At the r2SCAN, contact part level, Zn2Fe7O12 (I4_1/amd, #141) (element: Fe) shows a Fermi contact field at the iron nucleus of 30.0 T. According to r2SCAN, contact part, Fe3NiP4 (Pm, #6) (element: Fe) has a Fermi contact field at the iron nucleus of 1.2 T. According to r2SCAN, contact part, gupeiite (triiron silicide) (element: Fe) has a Fermi contact field at the iron nucleus of 32.3 T. According to r2SCAN, contact part, Y2FeCrO6 (P2_1/c, #14) has a Fermi contact field at the iron nucleus of 27.6 T.